First-principles data

Formula	Space group	Case	Theory	Remark	Result	experiment
YCuF6	R-3	neutral oxygen interstitial defect (O_i), 32-atom host supercell	PBEsol+U	-	total magnetization of the cell 8 μB; maximum local spin moment 1.147 μB	-
ScRuRh2B	P4/mmm	neutral hydrogen interstitial defect (H_i), 30-atom host supercell	r²SCAN	-	DOS near EF (about ±0.4 eV) 0.505 states/eV per atom	-
Na2PdH4	I4/mmm	-	SCAN	-	calculated largest energy gap near the Fermi level 2.526 eV; calculated energy gap between occupied and unoccupied states 2.526 eV	-
GaSF	R3m	two-dimensional crystal, N = 2 layers	r²SCAN	doubtful	E_vac − E_CBM 3.26 eV	-
wurtzite gallium nitride	-	gallium-site calcium (CaGa), 1 out of 18	GAM	-	total magnetization of the cell 0.999 μB; maximum local spin moment 0.154 μB	-
Zr3Rh2NiGa3	P-62m	(10-10) surface, 12.3 Å thick film	BEEF-vdW	-	DOS near EF (about ±0.2 eV) 0.679 states/eV per atom	-
cesium manganese bromide (CsMnBr3)	P63/mmc	(10-10) surface, 19.6 Å thick film	HSE	not the ground state	ionization energy 5.88 eV	-
Au3In2Bi2	C2/m	(001) surface, 5.7 Å thick film	HSE12s	-	work function 4.03 eV	-
Nb8Pt	-	(110)-oriented film, approximately 14 Å thick, with Ti on the outermost Nb sites	r²SCAN	-	DOS near EF (about ±0.2 eV) 1.411 states/eV per atom	-
Cd2SeTe	P4/nmm	(100) surface, 6.2 Å thick film	SCAN+rVV10	doubtful: it includes the strain energy of another functional's geometry	surface energy per unit area 0.65 J m⁻²	-
MgCdHgTe3	P-4m2	cadmium-site indium (InCd), 1 out of 4	r²SCAN	-	a 4.658 Å; c lattice constant 19.57 Å; average of the 4 shortest interatomic distances from the doping site 2.913 Å; relative change in volume per atom 1.520 %	-
La6SiP2S3	C2/m	neutral sulfur vacancy (VS) (site 2 of 2), 36-atom host supercell	r²SCAN	-	DOS near EF (about ±0.4 eV) 0.399 states/eV per atom	-
SrPdSi	P213	(001) surface, 9.7 Å thick film	r²SCAN	-	DOS near EF (about ±0.2 eV) 0.564 states/eV per atom	-
Y2RhSi2	C2/m	neutral rhodium vacancy (VRh), 30-atom host supercell	GGA-PBEsol	-	DOS near EF (about ±0.4 eV) 0.659 states/eV per atom	-
magnesium aluminate (MgAl2O4)	I41/amd	magnesium-site tungsten (WMg), 1 out of 4	r2SCAN+SOC	-	total magnetization of the cell 3.918 μB; maximum local spin moment 2.693 μB; largest absolute orbital contribution to an atom's magnetic moment 0.292 μB	-
CoSeBr	Pmmn	-	PBEsol+DMFT	-	largest persistent d-electron local moment in the paramagnet 0.171 μB; largest instantaneous d-electron local moment 1.360 μB; quasiparticle mass renormalisation 1.505	-
K8Na3Tl13	R-3m	neutral Tl vacancy (next to 5 K, 1 Na and 6 Tl), 24-atom cell, from the pure elements	r2SCAN+SOC	doubtful: it includes the strain energy of another functional's geometry	E_form 1.05 eV	-
Ba3SrLa2O6	C2	-	HSE	-	DOS near EF (about ±0.4 eV) 0.221 states/eV per atom	-
Ag2SnSe3	Imm2	(010) surface, 6.3 Å thick film	HSE	-	calculated energy gap 0.92 eV	bulk Ag2SnSe3 (phase not stated): band gap = 0.81 eV (293 K, photoelectric gap, photoconductivity)
LaCuHf2N4	Cmcm	Ba substituting for La, 1 in 6	GGA-PBEsol	-	substitutional energy 2.51 eV	-
Li4Mg2SiGe	Cmm2	silicon-site phosphorus (PSi), 1 out of 4	PBEsol+D3(BJ)	doubtful: the moment doesn't fit the electron count, so bands are partly filled on this k-mesh	calculated energy gap between occupied and unoccupied states 0.000 eV	-
cotunnite-type calcium fluoride	-	-	GGA-PBEsol	-	calculated largest energy gap near the Fermi level 7.707 eV; calculated energy gap between occupied and unoccupied states 7.707 eV	CaF2 (Fm-3m): band gap = 12.0 eV (298 K)
Fe2CrCSn	P4/mmm	-	MACE-MPA-0 (machine-learned potential)	-	GH 86.26 GPa; E_VRH 218.6 GPa; c11 320.8 GPa; c12 115.2 GPa; c13 71.85 GPa; c33 264.9 GPa	-
TiTa2Mo3	P4/mmm	(110) surface, 9.0 Å thick film	PET-OMat-S (machine-learned potential)	-	surface energy per unit area 2.35 J m⁻²	-